Computed values

Compound  Symmetry  experiment  Method  Remark  Computed band gap [eV]
trigonal BaPb₂Sb₂  P3̄m1  -  optB86b-vdW  -  0.00
tetragonal Cs₂PbBr₂Cl₄  I4/mmm  -  HSE  -  1.76
hexagonal CsLaO₂  P6₃/mmc  -  HSE  -  4.26
rhombohedral Pb₂Bi₄Sb₂Te₁₁  R3̄m  -  r²SCAN  -  0.80
hexagonal Na₆LiSe₃Cl  P6₃mc  -  r²SCAN+rVV10  -  2.59
antimonselite (antimony(III) selenide)  -  band gap = 1.2 eV (orthorhombic, 0 K, approximate)  r²SCAN+D4  -  1.14
cubic SmPd₂In  Fm3̄m  -  r²SCAN  4f levels left out  0.00
orthorhombic YScSe₃  Pnma  -  HSE  -  2.16
antiperovskite potassium auride oxide  -  -  HSE  -  1.45
alpha-gallium(III) nitride  -  band gap = 3.45 eV (wurtzite, 298 K)  r²SCANh  -  3.13
hexagonal ScNi₂Ga  P6₃/mmc  -  GGA-PBE  -  0.00
tetragonal LaMoN₃H₂  P4mm  -  r²SCAN  -  0.00
fcc aluminium  -  band gap = 0 eV (a metal, no gap)  GGA-PBE  -  0.00
orthorhombic Cu₂BeAl₂S₅  C222  -  GGA-PBE  -  1.74
trigonal TlSc(SO₄)₂  P3̄m1  -  an optimally tuned hybrid with spin-orbit coupling  -  7.86
monoclinic LiLuSi₂N₄  Pc  -  HSE  -  5.15
tetragonal magnesium dimolybdate  P4₂/m  -  r²SCAN  -  4.44
tetragonal MnHfV₂O₈  I4̄m2  -  r²SCAN+U  -  1.88
LuVF6  Imma  -  r²SCAN+U  -  1.63
LiCl·H2O  Cmcm  -  r²SCAN+D3  -  6.27
monoclinic yttrium oxide hydroxide  -  -  HSE  -  5.78
triclinic NiMoO₃  P1̄  -  r²SCAN+U  -  1.59
orthorhombic vanadium(III) oxyfluoride  Pna2₁  -  HSE  -  1.86
SrAu2SnSe4  I222  -  HSEsol  -  1.41